Ce3 Cl4 La1 O4 (P4mm) by r2SCAN+D3 => volume 19.0 Å³ per atom